compound & space group & theory & remark & bulk modulus [GPa] \\
\hline
AsLi$_{2}$S$_{4}$Tl & I-42m, No. 121 & r²SCAN & - & 31 \\
La$_{3}$NiPt$_{3}$ & Imm2, No. 44 & PET-OMat-S (machine-learned potential) & - & 84 \\
AsGa$_{2}$P & Pmc2$_{1}$, No. 26 & GGA-PBEsol & - & 77 \\
YGa3Al2 & P-3m1 & GGA-PBEsol & - & 78 \\
SeZr & P6$_{3}$/mmc, No. 194 & PET-OMat-S (machine-learned potential) & - & 122 \\
Co$_{2}$Ni$_{3}$ & I4/mmm, No. 139 & SevenNet-l3i5 (machine-learned potential) & - & 218 \\
Se$_{5}$TeZn$_{6}$ & C2, No. 5 & Stillinger-Weber (force field) & - & 90 \\
MoTaW$_{3}$ & Fmm2, No. 42 & GGA-PBEsol & - & 290 \\
Al$_{4}$CuNi$_{5}$ & P4/mmm, No. 123 & GGA-PBEsol & - & 178 \\
AlIn$_{3}$N$_{4}$ & Pm-3m, No. 221 & HSE & - & 208 \\
RuTi$_{5}$ & P4/mmm, No. 123 & GGA-PBEsol & - & 138 \\
aluminium monoselenide & Cm, No. 8 & vdW-DF2 & - & 26 \\
CGa$_{2}$La$_{2}$Ru$_{2}$ & C2/m, No. 12 & GGA-PBEsol & - & 88 \\
ScY$_{2}$Zn & P4mm, No. 99 & PET-OMAD-S (machine-learned potential) & - & 48 \\
Au$_{2}$NbZn$_{3}$ & P4/mmm, No. 123 & MACE-MPA-0 (machine-learned potential) & - & 128 \\
Cu$_{2}$GaY$_{2}$ & Cmmm, No. 65 & GGA-PBEsol & - & 80 \\
Rh$_{3}$SbZn$_{2}$ & P-3m1, No. 164 & PET-OMAD-S (machine-learned potential) & - & 179 \\
O$_{6}$PbRa$_{2}$Te & Fm-3m, No. 225 & GGA-PBEsol & - & 108 \\
IrMnTi$_{4}$ & P4/mmm, No. 123 & r²SCAN & doubtful & 121 \\
Ag$_{5}$Al$_{7}$Cu$_{2}$ & P-6m2, No. 187 & PET-OMAD-S (machine-learned potential) & - & 112 \\
CdMgZr$_{6}$ & Cmmm, No. 65 & SevenNet-0 (machine-learned potential) & - & 93 \\
Sr3BeN2O & P4/mmm & MACE-MPA-0 (machine-learned potential) & - & 78 \\
CoCu$_{5}$Ti$_{6}$ & Cmm2, No. 35 & GGA-PBEsol & - & 150 \\
Cd$_{3}$Se$_{8}$Zn & R-3, No. 148 & MACE-MPA-0 (machine-learned potential) & - & 51 \\
Ge$_{2}$NiTi & P4/nmm, No. 129 & MACE-MPA-0 (machine-learned potential) & - & 121 \\
At$_{3}$Sb & R-3, No. 148 & r²SCAN+D3(BJ) & - & 13 \\
Al$_{3}$AsGaSb$_{3}$ & P3m1, No. 156 & MACE-MPA-0 (machine-learned potential) & - & 53 \\
Cd$_{2}$SeTe$_{2}$Zn & I-4m2, No. 119 & optB88-vdW & - & 41 \\
Ge$_{2}$PtRh & Pmn2$_{1}$, No. 31 & PET-OMat-S (machine-learned potential) & - & 153 \\
In2BPAs2 & Imm2 & GGA-PBEsol & - & 75 \\
Ag$_{6}$Cu & Immm, No. 71 & EAM (force field) & - & 111 \\
PdPt$_{3}$Ti$_{4}$ & Fmm2, No. 42 & EAM (force field) & - & 158 \\